Simulation summary

| crystal | case | functional | remark | result |
|---|---|---|---|---|
| α-cristobalite SiO2(101) with 4.9 single silanols per nm² | reaction O-SbCl2* + Te(SiMe3)2 → O-SbCl(Te(SiMe3))* + SiMe3Cl (ligand swap with a co-reactant; following O-H* + SbCl3 → O-SbCl2* + HCl; the grafted Sb is bonded to one O of the surface), 1.63 nm² cell | ωB97M-V//r2SCAN+rVV10 | not checked against measurements | barrier height referenced to the adsorbed state 1.01 eV; energy of the transition state above the separated reactants -0.05 eV; ΔE‡_rev (adsorbed products) 1.16 eV; ΔE‡_overall, largest rise from any state to a subsequent one, desorption step included 1.01 eV |
| β-Si3N4(0001) with respective NH2 and NH surface densities of 6.0 and 6.0 nm⁻² | reaction Si-N-H* + AlCl3 → Si-N-AlCl2* + HCl (next cycle's ligand exchange; following N-H* + SiCl4 → N-SiCl3* + HCl and then N-SiCl3* + NH3 → N-SiCl2(NH2)* + HCl and then N-SiCl2(NH2)* + NH3 → N-SiCl(NH2)2* + HCl and then N-SiCl(NH2)2* + NH3 → N-Si(NH2)3* + HCl; the grafted Si is bonded to one NH of the surface), periodic cell with a 1.50 nm² cross section | RPBE//r2SCAN+rVV10 | r2SCAN+rVV10 missed its lab check on barriers | E_act (adsorbed reactants → TS) 0.89 eV; ΔE_TS (vs. separated reactants) -0.48 eV; ΔE‡_rev (adsorbed products → TS) 0.19 eV; effective activation barrier E_eff (maximum height of any state above any preceding state, desorption included) 0.89 eV |
| hydrogen-passivated germanium (001) surface with 2×1 periodicity | reaction GaCl3(g) + H* → GaCl2* + HCl(g) (exchange with a surface group; the two bonds swap partners) at a surface Sn atom next to Ge, 2.56 nm² slab cell | HSE06-D3(BJ)//r2SCAN+rVV10 | not checked against measurements | barrier height referenced to the adsorbed state 1.12 eV; energy of the transition state above the separated reactants 0.07 eV; ΔE‡_rev (adsorbed products) 0.68 eV |
| otherwise clean (001) surface of GaAs in the β2(2×4) structure | reaction AsH2C(CH3)3(g) + CH3* → AsHC(CH3)3* + CH4(g) (exchange with a surface group; the molecule's H atom bonds to the surface group's C atom, and the rest of the molecule stays on the surface) at a surface Ga atom at the trench's edge, next to an H-covered As atom, in-plane cell area 2.55 nm² | r2SCAN+rVV10 | not checked against measurements | barrier height referenced to the adsorbed state 1.53 eV; energy of the transition state above the separated reactants 0.46 eV; ΔE‡_rev (adsorbed products) 1.10 eV |